{"compound": "Zr3SeS5", "space_group": "R3", "method": "DFT-LDA", "calculated smallest direct gap [eV]": 1.214}
{"compound": "tetragonal Cu₃In₃SiSe₈", "space_group": "P4̄", "method": "WC", "calculated smallest direct gap [eV]": 0.308}
{"compound": "BeCd3Te4", "space_group": "I-42m", "method": "HSE06 hybrid DFT", "calculated smallest direct gap [eV]": 1.999}
{"compound": "tetragonal Pb₅S₃Te₂", "space_group": "I4̄m2", "method": "rVV10", "calculated smallest direct gap [eV]": 0.413}